DFT results

defect chalcopyrite CdAl2Te4, (102) surface plane
functional: r²SCAN+rVV10
surface energy per unit area: 0.55 J/m²

tetragonal ordered ZnSe0.2S0.8 in I-4m2
functional: r²SCAN
volume: 20.2 Å3/atom